[RPBE ΔSCF on r2SCAN+rVV10 geometries] (2×2)-O_hcp/Ru(0001) at θ_O = 0.25, C atom (bonded to 3 H and N; one of 2 alike) of intact adsorbed 1,3-dimethylimidazol-2-ylidene, 0.99 nm⁻² coverage (remark: not checked against measurements; a bond of the surface opens): core-level C 1s binding-energy shift (relative to C bonded to 3 H and N in gaseous IMe, after adding the adsorbate-free surface's work function) = -0.47 eV
[HSE06 ΔSCF on r2SCAN+rVV10 geometries] SiO2(101) (α-cristobalite, single SiOH: 4.9 nm⁻²), C atom (in C12H16HfN; bonded to H, 2 C and Hf; one of 8 alike) of the adsorbed product of the step O-Hf(MeCp)2(OMe)* + NH3 → O-Hf(MeCp)2(NH2)* + MeOH (earlier: Hf(MeCp)2Me(OMe) binds at O-H and loses Me as CH4), 0.61 nm⁻² coverage (remark: not checked against measurements; the product may have lower forms): core-level C 1s binding-energy shift (relative to C bonded to H, 2 C and Hf in gaseous Hf(MeCp)2Me(OMe), 1.42, 1.42 and 2.50 Å from its heavy neighbours) = 0.39 eV